Si vacancy near the SiO2/Si(001) interface (model 3), 0.5 Å from interface 1 into the Si, bonded to 4 Si atoms; r2SCAN (remark: one site in one model; one charge is only metastable; includes a wider rearrangement of the stack; the same calculation in HSE06 missed its lab check); E(0/-1) − E_V, with E_V of Si 1.55 eV
an O vacancy near the interface of HfO2/SiO2 on Si(001), 1.8 Å into the amorphous HfO2 from interface 3, the second interface of SiO2 with HfO2, at a site bonded to 3 Hf; HSE06 (remark: one site in one model; a lower structure may be missing; this method missed its lab check); E(+2/+1) − E_V, with E_V of Si 0.92 eV; E_c − E(+2/+1), Si 0.20 eV; (+2/+1) charge transition level above the VBM of amorphous HfO2 4.14 eV; CTL (+2/+1) depth below the a-HfO2 CBM 1.41 eV; (+2/+1) charge transition level above the VBM of amorphous SiO2 4.78 eV; CTL (+2/+1) depth below the a-SiO2 CBM 2.69 eV